Computed values

| Crystal | Functional | Remark | Single-path rate of adatom descent at the step via atomic exchange at 25 °C [s⁻¹] | Single-path rate of adatom descent at the step via atomic exchange at 100 °C [s⁻¹] | Single-path rate of adatom descent at the step via atomic exchange at 250 °C [s⁻¹] | Single-path rate of adatom descent at the step via atomic exchange at 400 °C [s⁻¹] |
|---|---|---|---|---|---|---|
| lone Mn adatom at a square-microfaceted A step on Pt(111) | transition-state theory on RPBE with PBEsol's prefactor | the same calculation in r2SCAN+rVV10 missed its lab check on barriers; the prefactor is assumed, and may be tenfold off | 1e+06 | 1.9e+07 | 5.6e+08 | 3.7e+09 |
| a single Pd adatom at an A step (with a square microfacet) of Ag(111) | transition-state theory on PBEsol with r²SCAN+rVV10's prefactor | the same calculation in r2SCAN+rVV10 missed its lab check on barriers; the prefactor is assumed, and may be tenfold off | 4.9e+08 | 2.6e+09 | 1.7e+10 | 5e+10 |
| single Ni adatom at a close-packed step of Rh(100) | transition-state theory on RPBE with PBEsol's prefactor | the same calculation in r2SCAN+rVV10 missed its lab check on barriers; the prefactor is assumed, and may be tenfold off | 1.8e-05 | 0.054 | 490 | 76000 |
| Hf/Cu(111) (single adatom, B step, triangular microfacet) | transition-state theory on PBEsol with r²SCAN+rVV10's prefactor | the same calculation in r2SCAN+rVV10 missed its lab check on barriers; the adatom is metastable, as it's lower once it enters or rearranges the surface; the prefactor is assumed, and may be tenfold off; only a scale, as the barrier is under 3 kT | 2e+11 | 3.1e+11 | 5e+11 | 6.4e+11 |